Simulation summary

Calculations on titanium replacing tungsten (Ti_{W}) in 2H-WSe2 (space group No. 194) (2H polytype, at the measured lattice, charge -2, atom: Se with 1 Ti at 2.52 Å and 2 W at 2.53 Å, 2.5 Å from the defect) with HSE06 ΔSCF on r²SCAN geometries (remark: such values missed their lab check, which had only other elements) yield a core-level Se 3d binding-energy shift (relative to the perfect crystal) of -1.27 eV.